Calculated properties

## CaAl₂H₈ (space group P2₁/c, monoclinic)
derived from HSE06, and from the study of self-trapping (r²SCAN, with the carrier's self-interaction removed) results
computed band gap less the depth of the self-trapped hole's level: 1.35 eV

## Ra2As2O7 (space group P-1)
derived from HSE06, and from the study of self-trapping (r²SCAN, with the carrier's self-interaction removed) results
computed band gap less the depth of the self-trapped hole's level: 3.02 eV